monoclinic V2Ti3O9 (space group C2/c) by r²SCAN+U => percentage of the positive CTE contribution offset by negative-Grüneisen modes at room temperature (r2SCAN+U) 1 %, α_V/3 (r2SCAN+U, full QHA, 300 K) 6.9 10⁻⁶/K
cubic SnIrTiLi (space group F-43m) by r²SCAN+rVV10 with the gap of HSE06, with independent particles => n_max at 1550 nm 4.10
Li2BeSi5 (space group P212121) by r2SCAN => net magnetic moment μ 0.0 Bohr magnetons per atom
Mg(XeF2)2(AsF6)2 (space group Pbam) by r²SCAN+rVV10 => atomic volume 16 Å³ per atom